Relaxed structures from a DFT study of an adlayer of CH3C on Rh(100)

They can include metastable forms and reference structures, such as a clean host or a free molecule. Learned potentials proposed many of the starting structures, and made any amorphous part.

A slab (C28H42Rh80), relaxed in rev-vdW-DF2 with the first 48 atoms held:
150
Lattice="10.7803 0 0 0 10.7803 0 0 0 25" pbc="T T F"
Rh 0 0 6
Rh 2.695 0 6
Rh 5.39 0 6
Rh 8.085 0 6
Rh 0 2.695 6
Rh 2.695 2.695 6
Rh 5.39 2.695 6
Rh 8.085 2.695 6
Rh 0 5.39 6
Rh 2.695 5.39 6
Rh 5.39 5.39 6
Rh 8.085 5.39 6
Rh 0 8.085 6
Rh 2.695 8.085 6
Rh 5.39 8.085 6
Rh 8.085 8.085 6
Rh 1.347 1.347 7.906
Rh 4.043 1.347 7.906
Rh 6.738 1.347 7.906
Rh 9.433 1.347 7.906
Rh 1.347 4.043 7.906
Rh 4.043 4.043 7.906
Rh 6.738 4.043 7.906
Rh 9.433 4.043 7.906
Rh 1.347 6.738 7.906
Rh 4.043 6.738 7.906
Rh 6.738 6.738 7.906
Rh 9.433 6.738 7.906
Rh 1.347 9.433 7.906
Rh 4.043 9.433 7.906
Rh 6.738 9.433 7.906
Rh 9.433 9.433 7.906
Rh 0 0 9.811
Rh 2.695 0 9.811
Rh 5.39 0 9.811
Rh 8.085 0 9.811
Rh 0 2.695 9.811
Rh 2.695 2.695 9.811
Rh 5.39 2.695 9.811
Rh 8.085 2.695 9.811
Rh 0 5.39 9.811
Rh 2.695 5.39 9.811
Rh 5.39 5.39 9.811
Rh 8.085 5.39 9.811
Rh 0 8.085 9.811
Rh 2.695 8.085 9.811
Rh 5.39 8.085 9.811
Rh 8.085 8.085 9.811
Rh 9.41 4.037 11.597
Rh 1.37 1.331 11.687
Rh 6.729 1.328 11.702
Rh 9.431 1.333 11.704
Rh 4.047 1.361 11.711
Rh 1.362 4.043 11.69
Rh 6.731 4.044 11.712
Rh 4.045 4.051 11.706
Rh 4.044 6.737 11.712
Rh 9.431 6.745 11.706
Rh 1.369 6.755 11.688
Rh 6.73 6.76 11.704
Rh 1.342 9.43 11.714
Rh 4.047 9.442 11.719
Rh 6.753 9.435 11.714
Rh 9.442 9.428 11.711
Rh 10.765 2.723 13.537
Rh 10.744 5.325 13.525
Rh 8.133 2.719 13.618
Rh 8.121 5.361 13.627
Rh 0.049 0.031 13.814
Rh 2.703 0.033 13.825
Rh 8.068 0.016 13.829
Rh 2.703 2.698 13.819
Rh 5.448 2.655 13.803
Rh 2.674 5.469 13.836
Rh 5.432 5.453 13.803
Rh 0.076 7.997 13.844
Rh 2.746 8.149 13.783
Rh 5.397 8.116 13.823
Rh 8.088 8.07 13.833
Rh 5.372 10.775 13.827
C 9.458 4.03 14.639
C 6.926 1.504 14.744
C 1.153 1.597 14.717
C 6.915 6.598 14.735
C 1.297 9.42 14.748
C 4.05 1.418 14.785
C 1.056 6.383 14.78
C 4.043 6.723 14.774
C 6.787 9.435 14.781
C 4.018 9.464 14.836
C 2.841 4.075 15.145
C 5.738 4.056 15.078
C 9.464 0.101 15.157
C 9.47 7.965 15.172
C 9.5 4.009 16.142
C 7.043 1.504 16.225
C 0.919 1.893 16.158
C 0.852 6.075 16.218
C 7.042 6.594 16.214
C 1.137 9.392 16.224
C 4.059 1.435 16.277
H 10.639 1.943 16.337
C 4.063 6.737 16.265
C 6.624 9.438 16.262
C 3.771 9.478 16.315
H 1.279 2.883 16.401
H 1.148 5.051 16.41
H 0.083 9.403 16.401
H 10.515 3.974 16.537
C 6.121 4.056 16.511
H 7.712 5.802 16.546
H 10.584 6.101 16.456
H 7.466 0.593 16.589
H 7.695 2.303 16.571
H 4.44 2.376 16.643
H 8.997 3.131 16.567
C 3.056 4.089 16.628
H 7.209 4.064 16.598
H 9.035 4.893 16.602
H 7.454 7.512 16.576
H 3.183 8.628 16.612
H 6.064 8.578 16.613
H 3.173 10.334 16.578
H 6.087 10.313 16.608
C 9.501 0.244 16.652
H 4.675 0.659 16.724
H 3.062 1.329 16.71
H 4.436 5.799 16.652
H 3.067 6.865 16.698
H 4.69 7.516 16.691
C 9.495 7.829 16.671
H 1.523 8.488 16.704
H 6.112 1.615 16.763
H 4.121 4.066 16.827
H 6.118 6.469 16.76
H 7.567 9.427 16.808
H 1.546 10.244 16.771
H 1.337 1.196 16.9
H 9.186 1.243 16.961
H 1.367 6.711 16.956
H 9.135 6.85 16.989
H 4.619 9.497 16.992
H 10.476 0.094 17.102
H 5.783 3.183 17.067
H 5.767 4.92 17.072
H 2.693 4.981 17.131
H 10.473 7.941 17.126
H 2.657 3.23 17.166
H 8.836 8.543 17.176
H 8.813 10.346 17.167

A slab (C28H42Rh80), relaxed in rev-vdW-DF2 with the first 48 atoms held:
150
Lattice="10.7803 0 0 0 10.7803 0 0 0 25" pbc="T T F"
Rh 0 0 6
Rh 2.695 0 6
Rh 5.39 0 6
Rh 8.085 0 6
Rh 0 2.695 6
Rh 2.695 2.695 6
Rh 5.39 2.695 6
Rh 8.085 2.695 6
Rh 0 5.39 6
Rh 2.695 5.39 6
Rh 5.39 5.39 6
Rh 8.085 5.39 6
Rh 0 8.085 6
Rh 2.695 8.085 6
Rh 5.39 8.085 6
Rh 8.085 8.085 6
Rh 1.347 1.347 7.906
Rh 4.043 1.347 7.906
Rh 6.738 1.347 7.906
Rh 9.433 1.347 7.906
Rh 1.347 4.043 7.906
Rh 4.043 4.043 7.906
Rh 6.738 4.043 7.906
Rh 9.433 4.043 7.906
Rh 1.347 6.738 7.906
Rh 4.043 6.738 7.906
Rh 6.738 6.738 7.906
Rh 9.433 6.738 7.906
Rh 1.347 9.433 7.906
Rh 4.043 9.433 7.906
Rh 6.738 9.433 7.906
Rh 9.433 9.433 7.906
Rh 0 0 9.811
Rh 2.695 0 9.811
Rh 5.39 0 9.811
Rh 8.085 0 9.811
Rh 0 2.695 9.811
Rh 2.695 2.695 9.811
Rh 5.39 2.695 9.811
Rh 8.085 2.695 9.811
Rh 0 5.39 9.811
Rh 2.695 5.39 9.811
Rh 5.39 5.39 9.811
Rh 8.085 5.39 9.811
Rh 0 8.085 9.811
Rh 2.695 8.085 9.811
Rh 5.39 8.085 9.811
Rh 8.085 8.085 9.811
Rh 9.438 4.003 11.622
Rh 9.431 1.331 11.682
Rh 1.375 1.359 11.695
Rh 4.042 1.367 11.71
Rh 6.708 1.36 11.697
Rh 1.361 4.043 11.707
Rh 6.731 4.043 11.709
Rh 4.046 4.057 11.721
Rh 4.045 6.735 11.717
Rh 9.433 6.742 11.686
Rh 1.363 6.756 11.691
Rh 6.722 6.754 11.691
Rh 1.345 9.426 11.7
Rh 4.035 9.445 11.719
Rh 6.731 9.424 11.701
Rh 9.426 9.427 11.705
Rh 8.144 5.345 13.537
Rh 10.752 5.362 13.546
Rh 8.006 0.043 13.693
Rh 0.067 0.055 13.69
Rh 8.137 2.675 13.714
Rh 10.732 2.685 13.711
Rh 2.706 0.009 13.836
Rh 5.362 0.026 13.832
Rh 2.677 2.702 13.841
Rh 5.412 2.716 13.847
Rh 2.652 5.461 13.825
Rh 5.48 5.481 13.849
Rh 0.006 8.098 13.811
Rh 2.676 8.117 13.821
Rh 5.332 8.15 13.786
Rh 8.016 8.075 13.824
C 9.428 1.247 14.649
C 9.448 4.154 14.671
C 1.069 6.544 14.738
C 1.268 9.46 14.749
C 6.773 9.451 14.738
C 4.042 1.422 14.79
C 1.279 1.469 14.762
C 6.801 1.462 14.76
C 7.101 6.469 14.787
C 4.053 6.701 14.75
C 4.018 9.411 14.848
C 9.407 8.329 15.125
C 2.578 4.095 15.167
C 5.526 4.1 15.18
C 9.427 0.995 16.119
C 1.217 1.663 16.248
C 6.863 1.658 16.246
C 9.46 4.179 16.173
C 7.393 6.313 16.235
C 0.785 6.361 16.189
C 4.077 6.542 16.226
C 1.272 9.511 16.239
C 6.75 9.51 16.227
C 4.04 1.254 16.27
C 4.009 9.175 16.332
H 8.57 0.392 16.378
H 10.292 0.406 16.383
H 0.733 5.309 16.416
H 4.07 5.487 16.403
H 8.405 6.647 16.437
H 10.581 6.742 16.43
H 0.431 2.372 16.495
H 7.644 2.377 16.487
H 7.389 5.272 16.512
H 3.168 0.711 16.615
H 4.9 0.694 16.619
H 2.131 2.094 16.597
H 5.946 2.08 16.596
H 8.58 3.702 16.624
H 10.336 3.679 16.604
H 9.481 5.197 16.561
H 3.153 8.582 16.609
H 4.862 8.592 16.632
C 9.4 8.578 16.601
H 0.348 9.921 16.628
H 7.672 9.914 16.626
H 2.068 10.123 16.648
H 5.954 10.13 16.624
C 2.44 4.14 16.662
C 5.663 4.134 16.676
H 4.974 6.932 16.713
H 1.364 8.522 16.691
H 6.642 8.521 16.679
H 9.419 1.862 16.788
H 4.048 2.194 16.822
H 3.219 6.947 16.766
H 9.414 9.652 16.78
H 1.054 0.801 16.888
H 7.037 0.799 16.887
H 1.495 6.804 16.904
H 6.729 6.831 16.944
H 1.446 3.816 16.978
H 6.646 3.78 16.994
H 3.995 10.03 17
H 2.585 5.119 17.105
H 5.545 5.114 17.125
H 8.517 8.206 17.114
H 10.266 8.186 17.134
H 3.13 3.462 17.175
H 4.953 3.473 17.184

A slab (C32H48Rh80), relaxed in rev-vdW-DF2 with the first 48 atoms held:
160
Lattice="10.7803 0 0 0 10.7803 0 0 0 25" pbc="T T F"
Rh 0 0 6
Rh 2.695 0 6
Rh 5.39 0 6
Rh 8.085 0 6
Rh 0 2.695 6
Rh 2.695 2.695 6
Rh 5.39 2.695 6
Rh 8.085 2.695 6
Rh 0 5.39 6
Rh 2.695 5.39 6
Rh 5.39 5.39 6
Rh 8.085 5.39 6
Rh 0 8.085 6
Rh 2.695 8.085 6
Rh 5.39 8.085 6
Rh 8.085 8.085 6
Rh 1.347 1.347 7.906
Rh 4.043 1.347 7.906
Rh 6.738 1.347 7.906
Rh 9.433 1.347 7.906
Rh 1.347 4.043 7.906
Rh 4.043 4.043 7.906
Rh 6.738 4.043 7.906
Rh 9.433 4.043 7.906
Rh 1.347 6.738 7.906
Rh 4.043 6.738 7.906
Rh 6.738 6.738 7.906
Rh 9.433 6.738 7.906
Rh 1.347 9.433 7.906
Rh 4.043 9.433 7.906
Rh 6.738 9.433 7.906
Rh 9.433 9.433 7.906
Rh 0 0 9.811
Rh 2.695 0 9.811
Rh 5.39 0 9.811
Rh 8.085 0 9.811
Rh 0 2.695 9.811
Rh 2.695 2.695 9.811
Rh 5.39 2.695 9.811
Rh 8.085 2.695 9.811
Rh 0 5.39 9.811
Rh 2.695 5.39 9.811
Rh 5.39 5.39 9.811
Rh 8.085 5.39 9.811
Rh 0 8.085 9.811
Rh 2.695 8.085 9.811
Rh 5.39 8.085 9.811
Rh 8.085 8.085 9.811
Rh 1.381 1.349 11.697
Rh 4.082 1.349 11.695
Rh 6.731 1.346 11.707
Rh 9.444 1.355 11.691
Rh 1.376 4.045 11.684
Rh 4.079 4.046 11.701
Rh 6.714 4.031 11.707
Rh 9.418 4.033 11.687
Rh 1.334 6.734 11.669
Rh 4.057 6.743 11.685
Rh 6.703 6.733 11.684
Rh 9.396 6.739 11.686
Rh 4.058 9.435 11.672
Rh 6.719 9.434 11.672
Rh 9.422 9.433 11.681
Rh 1.346 9.45 11.676
Rh 2.561 8.1 13.633
Rh 0.076 2.715 13.72
Rh 2.743 5.426 13.742
Rh 8.034 5.355 13.736
Rh 10.75 5.391 13.695
Rh 10.654 8.108 13.732
Rh 8.199 10.765 13.695
Rh 0.1 0.015 13.754
Rh 2.785 2.703 13.763
Rh 8.102 2.687 13.813
Rh 7.963 8.106 13.771
Rh 2.792 10.774 13.794
Rh 5.399 9.443 14.123
Rh 5.377 1.37 14.239
Rh 5.425 6.702 14.196
Rh 5.372 4.033 14.306
C 1.377 6.724 14.64
C 1.527 1.355 14.745
C 9.392 1.353 14.683
C 9.399 4.04 14.733
C 1.433 4.075 14.652
C 9.269 6.741 14.664
C 1.427 9.47 14.728
C 9.316 9.349 14.807
C 4.145 8.07 14.905
C 6.646 0.017 14.994
C 6.635 2.654 15.224
C 6.593 5.358 15.205
C 4.168 5.457 15.225
C 6.465 8.104 15.232
C 4.274 10.746 15.233
C 4.214 2.694 15.285
C 9.761 1.288 16.108
C 1.692 4.253 16.102
C 8.957 6.615 16.116
C 0.902 6.753 16.067
H 0.269 7.613 16.139
C 1.682 1.48 16.23
C 9.654 3.968 16.204
H 0.265 5.904 16.242
H 8.029 7.122 16.242
C 3.593 8.136 16.245
C 1.337 9.603 16.218
H 10.629 1.877 16.279
H 2.597 3.733 16.298
H 1.969 5.262 16.261
H 8.709 5.605 16.302
H 2.771 7.463 16.282
H 3.167 9.099 16.346
C 9.393 9.164 16.309
H 10.094 0.304 16.359
H 2.727 1.338 16.426
H 10.4 3.232 16.404
H 7.562 9.664 16.367
C 7.159 10.643 16.353
H 7.974 0.533 16.531
H 0.457 10.152 16.5
H 1.443 2.466 16.586
H 10.268 8.632 16.641
H 2.151 10.2 16.59
C 6.83 2.479 16.694
H 10.064 4.848 16.685
C 6.756 5.234 16.686
C 3.99 5.618 16.716
C 6.369 8.122 16.744
H 8.589 8.546 16.653
C 4.313 10.679 16.734
C 4.186 2.733 16.797
H 8.8 3.661 16.803
H 1.346 8.705 16.825
H 1.142 0.831 16.905
H 9.074 1.608 16.892
H 0.978 4.031 16.897
H 7.589 4.592 16.93
H 1.565 6.793 16.946
H 9.626 6.91 16.925
H 7.869 2.357 16.978
H 3.058 6.063 17.042
H 9.331 10.02 16.974
H 5.074 0.56 17.127
H 6.318 1.61 17.084
H 5.888 4.777 17.147
H 5.783 7.285 17.103
H 4.205 7.967 17.127
H 5.867 9.006 17.11
H 4.606 9.719 17.133
H 4.874 3.481 17.162
H 4.75 6.253 17.16
H 6.514 10.697 17.23
H 3.406 0.149 17.297
H 4.549 1.843 17.275
H 3.244 2.904 17.321
H 6.479 3.272 17.335
H 4.015 4.707 17.294
H 6.943 6.132 17.26
H 7.282 8.089 17.356

A slab (C32H48Rh80), relaxed in rev-vdW-DF2 with the first 48 atoms held:
160
Lattice="10.7803 0 0 0 10.7803 0 0 0 25" pbc="T T F"
Rh 0 0 6
Rh 2.695 0 6
Rh 5.39 0 6
Rh 8.085 0 6
Rh 0 2.695 6
Rh 2.695 2.695 6
Rh 5.39 2.695 6
Rh 8.085 2.695 6
Rh 0 5.39 6
Rh 2.695 5.39 6
Rh 5.39 5.39 6
Rh 8.085 5.39 6
Rh 0 8.085 6
Rh 2.695 8.085 6
Rh 5.39 8.085 6
Rh 8.085 8.085 6
Rh 1.347 1.347 7.906
Rh 4.043 1.347 7.906
Rh 6.738 1.347 7.906
Rh 9.433 1.347 7.906
Rh 1.347 4.043 7.906
Rh 4.043 4.043 7.906
Rh 6.738 4.043 7.906
Rh 9.433 4.043 7.906
Rh 1.347 6.738 7.906
Rh 4.043 6.738 7.906
Rh 6.738 6.738 7.906
Rh 9.433 6.738 7.906
Rh 1.347 9.433 7.906
Rh 4.043 9.433 7.906
Rh 6.738 9.433 7.906
Rh 9.433 9.433 7.906
Rh 0 0 9.811
Rh 2.695 0 9.811
Rh 5.39 0 9.811
Rh 8.085 0 9.811
Rh 0 2.695 9.811
Rh 2.695 2.695 9.811
Rh 5.39 2.695 9.811
Rh 8.085 2.695 9.811
Rh 0 5.39 9.811
Rh 2.695 5.39 9.811
Rh 5.39 5.39 9.811
Rh 8.085 5.39 9.811
Rh 0 8.085 9.811
Rh 2.695 8.085 9.811
Rh 5.39 8.085 9.811
Rh 8.085 8.085 9.811
Rh 1.397 1.329 11.7
Rh 4.086 1.347 11.701
Rh 6.735 1.355 11.694
Rh 9.458 1.358 11.685
Rh 1.363 4.035 11.687
Rh 4.073 4.047 11.698
Rh 6.712 4.038 11.714
Rh 9.408 4.029 11.689
Rh 1.338 6.731 11.68
Rh 4.049 6.748 11.694
Rh 6.702 6.734 11.678
Rh 9.39 6.715 11.68
Rh 1.347 9.432 11.665
Rh 4.051 9.44 11.688
Rh 6.718 9.44 11.662
Rh 9.429 9.422 11.669
Rh 8.235 0.024 13.64
Rh 0.053 2.649 13.738
Rh 10.773 5.293 13.685
Rh 2.711 5.412 13.744
Rh 10.568 7.97 13.664
Rh 2.508 8.149 13.69
Rh 2.768 2.699 13.75
Rh 8.114 2.696 13.81
Rh 8.046 5.381 13.797
Rh 7.891 8.103 13.794
Rh 0.209 10.712 13.762
Rh 2.89 10.752 13.909
Rh 5.435 9.415 14.114
Rh 5.439 1.341 14.233
Rh 5.443 6.641 14.185
Rh 5.38 3.987 14.286
C 1.35 6.737 14.584
C 9.302 9.364 14.59
C 9.45 1.341 14.709
C 1.499 1.36 14.688
C 1.464 4.058 14.708
C 9.382 4.059 14.741
C 9.113 6.825 14.797
C 4.176 8.005 14.845
C 1.652 9.57 15.018
C 6.707 10.769 14.968
C 4.184 2.647 15.21
C 6.655 2.65 15.231
C 4.138 5.391 15.178
C 6.562 5.304 15.255
C 6.455 8.056 15.256
C 4.399 10.737 15.316
H 10.422 10.336 15.939
C 0.912 6.759 15.992
C 9.775 9.486 15.984
H 0.201 5.973 16.127
C 1.543 1.27 16.162
C 9.617 1.524 16.186
C 1.509 4.058 16.194
C 9.454 4.285 16.211
H 0.365 7.656 16.181
C 3.674 8.116 16.19
H 3.361 9.125 16.226
C 8.938 6.937 16.288
H 2.796 7.523 16.279
H 10.396 8.664 16.259
H 7.655 9.577 16.269
C 7.262 10.569 16.305
H 2.49 0.847 16.423
H 10.433 2.208 16.356
H 8.089 0.445 16.476
H 2.441 3.63 16.51
H 10.315 4.846 16.533
H 8.624 4.899 16.471
H 8.018 6.449 16.54
H 0.782 0.647 16.58
H 8.733 1.977 16.589
C 3.862 5.578 16.634
H 8.775 7.959 16.565
C 1.566 9.502 16.611
H 1.452 2.187 16.71
C 4.111 2.597 16.695
C 6.85 2.572 16.714
H 0.699 3.531 16.687
H 1.503 5.026 16.652
H 9.812 0.683 16.847
C 6.567 5.206 16.756
H 2.889 5.999 16.804
H 1.61 6.693 16.836
C 6.383 8.132 16.759
H 9.124 9.628 16.85
C 4.433 10.709 16.827
H 9.441 3.452 16.899
H 9.684 6.57 16.993
H 1.608 8.503 17.017
H 6.821 1.561 17.103
H 4.8 1.885 17.092
H 7.781 3.018 17.055
H 5.704 4.654 17.104
H 4.563 6.241 17.131
H 4.273 7.938 17.075
H 5.9 9.038 17.087
H 0.7 9.934 17.096
H 2.377 10.019 17.106
H 5.263 0.506 17.221
H 3.16 2.352 17.158
H 4.46 3.507 17.165
H 7.405 4.68 17.193
H 5.761 7.344 17.167
H 6.646 10.61 17.203
H 3.571 0.354 17.347
H 6.114 3.098 17.298
H 3.823 4.702 17.267
H 6.536 6.13 17.314
H 7.314 8.092 17.328
H 4.552 9.73 17.279
